DFT results

Task: estimate the r²SCAN+rVV10 result for the reaction B-O-H* + SiH3(NiPr2) → B-O-SiH3* + HNiPr2 (next cycle's ligand exchange; following O-H* + BCl3 → O-BCl2* + HCl and then O-BCl2* + H2O → O-BCl(OH)* + HCl and then O-BCl(OH)* + H2O → O-B(OH)2* + HCl; the grafted B is bonded to one O of the surface) on (101) surface of α-cristobalite SiO2 with 4.9 Q³ silanols per nm² (1.63 nm² cell).
Answer: post-reaction bond distance R(Si-O) of the newly formed bond 1.67 angstrom